First-principles data

* MnFe7 [Cmmm], (100) surface, 5.6 Å film: r2SCAN surface energy 2.13 J/m²
* In3Al2P4Sb [Cm], neutral In vacancy (site 3 of 3), 30-atom cell: WC largest spin moment on one atom 0.603 μB